cubic Fe1 Ni1 (space group Pm-3m) | r2SCAN | volumetric mass density 8.281 g/cm^3 | average distance from each atom to its closest neighbor 2.462 Å | lattice parameter along the a axis 2.842 Å | ⟨dNN⟩ (Fe site, 8-fold coordination) 2.462 Å [measured: Fe1 Ni1 (tetrataenite, P4/mmm): density 8.275 g/cm³ (calculated from cell)]
triclinic C4 F4 S3 (space group P-1) | rVV10 | volumetric mass density 2.124 g/cm^3 | average distance from each atom to its closest neighbor 1.514 Å | lattice parameter along the a axis 6.896 Å | cell parameter along the b axis 7.359 Å | unit cell dimension c 7.362 Å | mean distance between the F site and its first-shell neighbors 1.518 Å
tetragonal Ag2 Pd1 Y3 (space group P4/mmm) | r2SCAN | volumetric mass density 7.087 g/cm^3 | average distance from each atom to its closest neighbor 3.084 Å | lattice parameter along the a axis 3.565 Å | unit cell dimension c 10.86 Å | ⟨dNN⟩ (Ag site, 14-fold coordination) 3.327 Å
tetragonal Ag1 Mg5 (space group I4/mcm) | PBEsol | volumetric mass density 2.856 g/cm^3 | average distance from each atom to its closest neighbor 2.851 Å | lattice parameter along the a axis 6.850 Å | unit cell dimension c 11.37 Å | mean distance between the Mg site and its first-shell neighbors 3.062 Å